Simulation summary

amorphous SiO₂ bearing 4.1 OH groups per square nanometer, C atom (bonded to H, O and 2 C; one of 4 alike) of intact adsorbed Hf(OiPr)4, adsorbate coverage of 0.34 per nm²; r²SCAN on r²SCAN+rVV10 geometries (remark: one small patch, and a learned potential made the glass; the surface is metastable, as it has a lower form; at best metastable, as a reacted form is lower); ground-state partial charge on C from Bader analysis: 0.55 e; Bader charge on core-ionised C, counting the hole's positive charge: -0.55 e; increase in the adsorbate's Bader electron population with the core hole (an overestimate of the charge transfer): 0.06; max–min spread in initial-state C 1s chemical shifts among like atoms: 0.34 eV
hydroxylated m-HfO₂(1̄11) with terminal and bridging OH coverages of 2.3 and 2.3 nm⁻², C atom (bonded to O and 3 C) of intact adsorbed tBuOH, adsorbate coverage of 0.76 per nm²; r²SCAN on r²SCAN+rVV10 geometries; ground-state partial charge on C from Bader analysis: 0.48 e; Bader charge on core-ionised C, counting the hole's positive charge: -0.57 e; increase in the adsorbate's Bader electron population with the core hole (an overestimate of the charge transfer): 0.11